a single W adatom on Ru(0001) with a quarter monolayer of C by PBEsol (remark: not checked against measurements; the adatom is metastable, as it's lower once it enters or rearranges the surface; it may sink or react before it hops; the added element's arrangement is assumed) → minimum activation energy for surface diffusion by hopping 1.176 eV
the gas-phase dissociative ionization e⁻ + Co(EtCp)2 → Co(EtCp)⁺ + EtCp + 2 e⁻ by r2SCAN-D4//ωB97X-D3(BJ) (remark: not checked against measurements) → 0 K thermochemical limit for the reaction 10.49 eV
heavily gallium-doped 3C-SiC (F-43m) with 0.926% silicon-site substitution (4.5×10²⁰ cm⁻³), without spin-orbit coupling, periodic arrangement of neutral dopant atoms, undoped bulk r2SCAN cell dimensions by TASK on r2SCAN geometries (remark: not checked against measurements) → Fermi velocity relative to that of the undoped band, corrected for supercell zone folding 0.91, spectral weight of the unfolded band at the Fermi surface 72 %, Ga character of the band at the Fermi surface 3.6 %, fraction of the band on the replaced host atom prior to doping, at the Fermi surface 0.2 %
SiO$_2$(101) surface (α-cristobalite) bearing 4.9 OH/nm² as single silanols, reaction O-H* + Si2H6 → O-SiH3* + SiH4 (first ligand exchange), cell cross-section 1.63 nm² parallel to the surface by transition-state theory on ωB97M-V//r2SCAN+rVV10 (remark: r2SCAN+rVV10 missed its lab check on barriers; a lower path may exist) → log10[k(300 °C)/s⁻¹], starting from the adsorbed state -4.2, log10[k(400 °C)/s⁻¹], starting from the adsorbed state -1.9
aqueous-phase HF$_2$⁻ attack cleaving the Zr–N linkage of the Zr(OH)$_3$-NHZr(OH)$_3$ cluster representing an oxidized zirconium nitride surface, plus 3 explicit H2O, etchant conc. 1 M, route beginning with attachment of the incoming group to the metal by r2SCAN-D4/SMD//B3LYP-D4 (remark: this method missed its lab check; the change with temperature is unreliable; rough, as its top isn't a saddle; the metal has fewer neighbors than in many solids, so may react far more easily than its film; the metal may hold too few waters; ωB97M-V's barriers on metals are below measured ones; forms with a further bridge, which can be much lower, were left out) → per-bond log10 TST rate (rate in s⁻¹) for 1 M etchant at T = 80 °C 3.8
two H sitting in one O vacancy of amorphous In-Ga-Zn oxide having In:Ga:Zn = 2:3:1, site average by HISS + transition-state theory with r2SCAN prefactors (remark: a learned potential made the glass; not checked against measurements; in r2SCAN it would probably ionise first at some sites; a larger cell would probably lower r2SCAN's barrier at some sites) → log10 of the lowest-barrier hop rate per second, two H on metals → H$_2$, charge 0, 100 °C -8.4, log10 of the lowest-barrier hop rate per second, two H on metals → H$_2$, charge 0, 250 °C -2.2, log10 of the lowest-barrier hop rate per second, two H on metals → H$_2$, charge 0, 400 °C 1.4
HfSiO4 (space group I41/amd), B on O's site by DD-RSH-CAM (remark: an unsure finite-size correction) → (5+/3+) transition level above the valence band 3.92 eV, (5+/3+) transition level below the conduction band 4.95 eV
amorphous InGaZnO4, O atom (neighbours Zn at 1.94 Å (which has 4 O), Zn at 1.98 Å (4 O), Zn at 2.02 Å (5 O), Zn at 2.06 Å (4 O); 3.24 Å from the defect) at an O vacancy holding one H (charge -1; as H on metal; the missing O was bonded to 2 Ga and 1 Zn; nearest metals Ga at 1.9 Å, Zn at 2.5 Å, Ga at 2.9 Å, Ga at 3.1 Å and In at 3.6 Å) by LAK on r2SCAN geometries (remark: such values missed their lab check; a learned potential made the glass; metals trap two of the electrons, and in HSE06 such forms are almost never as stable as charge +1; includes a lasting rearrangement of the glass; the sign means little, as η is near 1) → ¹⁷O quadrupole coupling C_Q (eQV_zz/h) 1.95 MHz, quadrupolar asymmetry 0.89
gas-phase dissociative ionization e⁻ + CuCl(C2Me2) → Cu(C2Me2)⁺ + Cl + 2 e⁻, C2Me2: 2-butyne by PBE0-D3(BJ)//ωB97X-D3(BJ) (remark: not checked against measurements) → 0 K thermochemical limit for the reaction 10.70 eV
gas-phase dissociative electron attachment e⁻ + GaMe(OMe) → GaMe + OCH3⁻ by PBE0-D3(BJ)//ωB97X-D3(BJ) (remark: not checked against measurements) → 0 K thermochemical limit for the reaction 0.86 eV
amorphous InGaZnO_x (In/Ga/Zn molar ratio 3/1/1), O atom (bonded to 3 In at 2.07 to 2.08 Å), pristine structure from quench run 2 by r2SCAN with semicore states (remark: such values missed their lab check; a learned potential made the glass) → ¹⁷O quadrupole coupling C_Q (eQV_zz/h) 5.03 MHz
atomic O adsorbed on Si-terminated ZrSi2(021) (axes c < a < b) by rev-vdW-DF2 → net charge of the adsorbed species by Bader analysis -1.45 e, adsorption-induced work function change at a coverage of one adsorbate per 0.92 nm² 0.01 eV, maximum harmonic vibrational wavenumber of the adsorbate 580 cm⁻¹
clean (110) surface of molybdenum, surface Mo atom (bonded to H and 10 Mo; level with the adsorbate-free surface's top heavy atom; one of 4 alike) beside the adsorbed product of the step SiH3* → SiH2* + H* (earlier: SiH4 dissociates at its bond to H), surface concentration Γ = 0.89 nm⁻² by r2SCAN ΔSCF on r2SCAN+rVV10 geometries (remark: its lab check passed, but had no case like this; the product may have lower forms) → Mo 3d5/2 binding energy (referenced to the Fermi level, calibrated to one measured line) 227.73 eV, binding energy offset of the molybdenum 3d5/2 photoemission peak from the substrate's own peak -0.16 eV, Mo 3d5/2 CLS in the initial-state approximation, relative to the substrate peak -0.03 eV, ΔBE_final(Mo 3d5/2) vs. substrate peak -0.13 eV
bare TiN(100), reaction Mo(MeCp)(CO)2(NO) → Mo(MeCp)(CO)2(NO)* (between the inhibitors; Mo(MeCp)(CO)2(NO) = dicarbonyl(methylcyclopentadienyl)(nitrosyl)molybdenum) at a full inhibitor layer of bis(dimethylamino)dimethylsilane (bound by SiMe2(NMe2)2 → SiC4H12N* + C2H6N*; 1.1 per nm²), 1.78 nm² cell by optB88-vdW//r2SCAN+rVV10 (remark: not checked against measurements) → reaction energy from the separated reactants to the adsorbed products -1.94 eV
a-Al$_2$O$_3$ slab with 7.2 surface OH per nm², reaction O-[C4H12NSi]* + WF6 → O-WF5* + [C4H12NSi]F at a full inhibitor layer of bis(dimethylamino)dimethylsilane (bound by SiMe2(NMe2)2 + H* → SiC4H12N* + C2H7N; 1.8 per nm²), cell footprint 1.11 nm² by rev-vdW-DF2//r2SCAN+rVV10 (remark: not checked against measurements; one patch of a glass that a learned potential made; the slab has a lower form) → reaction energy from the separated reactants to the adsorbed products -0.97 eV, overall reaction energy, separated reactants to separated products -0.51 eV
a-Al$_2$O$_3$/a-In$_3$GaZn$_2$O$_8$ interface with a nearby oxygen vacancy, 5.2 Å into the amorphous Al2O3 from interface 1, total charge +2, reaction: H in the O vacancy + H on a nearby anion → the vacancy + H2 by HISS + transition-state theory with a kT/h prefactor (remark: one path at one site in one model; an end point may not be fully relaxed; may include a change elsewhere in the stack; not checked against measurements) → log10 k$_r$ (s⁻¹, ZPE-corrected, T = 125 °C) -2.8, log10 k$_r$ (s⁻¹, ZPE-corrected, T = 400 °C) 3.9
gaseous GaF2I, name: difluoroiodogallium by B2GP-PLYP-D3(BJ)//ωB97X-D3(BJ) (remark: not checked against measurements; probably a little low, as the bonds to iodine come out too short) → vertical electron affinity 0.63 eV, first VDE of the corresponding monoanion 3.04 eV
amorphous Al$_2$O$_3$ film on amorphous Si$_3$N$_4$, model's 6 O atoms bonded to four Al in the amorphous Al2O3 in a stack by PBEsol on HSE06 geometries (remark: atoms' shifts narrowly missed their lab check; one small model of the interface) → mean initial-state O 1s BE shift vs. the mean line inside the a-Al$_2$O$_3$ 0.26 eV, lower end of the range of initial-state O 1s binding energy shifts from the average line inside the amorphous Al$_2$O$_3$ -0.33 eV, max. initial-state O 1s BE shift (vs. mean BE inside the a-Al$_2$O$_3$) 0.66 eV
CH$_3$CH$_2$CH$_2$CH$_2$ on (110)-oriented tetragonal MoSi$_2$ with a mixed Mo/Si terminating layer by r2SCAN+rVV10//rev-vdW-DF2 (remark: the same calculation in rev-vdW-DF2 missed its lab check) → reaction energy of formation from gaseous CH$_4$ and gaseous H$_2$ 2.22 eV
gaseous Sn(hmds)⁺, singlet, cation of: (bis(trimethylsilyl)amido)tin by ωB97X-D3(BJ) → E$_{ZPE}$ 6.247 eV
H atom transfer from adsorbed SiH$_3$N(CH$_3$)$_2$ to the Si-terminated Mo$_5$Si$_3$(110) surface, leaving SiH$_2$N(CH$_3$)$_2$* by harmonic transition-state theory on RPBE//rev-vdW-DF2 (remark: no saddle was found on the path) → log10 k$_{fwd}$ (s⁻¹) at 200 °C 13.0, log10 k$_{fwd}$ (s⁻¹) at 300 °C 13.1, log10 k$_{fwd}$ (s⁻¹) at 400 °C 13.1, log10 of the backward rate constant in site⁻¹ s⁻¹ at 300 °C and unit coverages 6.9, log10 of the reactive uptake coefficient per gas-surface collision at T = 300 °C -0.3
aqueous-phase reaction of HF$_2$⁻ with Ge(OH)$_3$-GeH$_3$ (Ge cluster model) that breaks the Ge-Ge bond, plus 3 explicit H2O, etchant conc. 1 M, proceeding associatively on a path other than the lowest found by ωB97M-V/C-PCM//B3LYP-D4 (remark: this method missed its lab check; ωB97M-V's barriers for Ge and SiGe are far above those from measured etch rates) → ΔG‡(25 °C, largest rise from reactants or any earlier minimum) 125.9 kJ/mol
surface reaction Rh(CH$_3$)(PF$_3$)$_2$(ads) + H(ads) → Rh(PF$_3$)$_2$(ads) + CH$_4$(ads) on Al/Rh-terminated RhAl(110) by RPBE//rev-vdW-DF2 → energy barrier measured from the isolated adsorbed reactants 0.39 eV
gas-phase dissociative electron attachment e⁻ + AcOEt → CH3CH2OCO + CH3⁻, parent molecule: ethyl acetate by B2GP-PLYP-D3(BJ)//ωB97X-D3(BJ) (remark: not checked against measurements) → 0 K thermochemical limit for the reaction 3.94 eV